Q: What does r2SCAN give for Ca$_2$Pt$_4$CuSb$_3$ (#115)?
A: The Sb 5p orbital occupancy per atom is 3.7 and the band center ε_5p − E$_F$ of occupied Sb states is -4.14 eV.

Task: estimate the r2SCAN result for V$_6$Rh$_{12}$Zn (#148).
Answer: reflectivity for light of wavelength 450 nm 71 %, reflectivity for light of wavelength 550 nm 70 %, reflectivity for light of wavelength 633 nm 70 % and reflectivity for light of wavelength 650 nm 70 %

Task: estimate the r2SCAN result for Ba$_2$Pd$_6$SiSb (#166).
Answer: unscreened Drude ħω_p 2.95 eV, lowest principal unscreened plasma frequency 2.46 eV, lowest plasmon excitation energy 9.74 eV, solar absorptance at zero transmittance 51 %, visible light transmission (VLT) through a 10 nm film 31 % and energy width ΔE of the hyperbolic window 0.00 eV

Task: estimate the r2SCAN result for YFeB$_{14}$ (#74).
Answer: modulus of rigidity 193 GPa, elastic modulus (E) 446 GPa, Poisson's ratio (μ) 0.15, D$_{calc}$ 3.86 g/cm3, bulk modulus 214 GPa and Ranganathan–Ostoja-Starzewski anisotropy index 0.06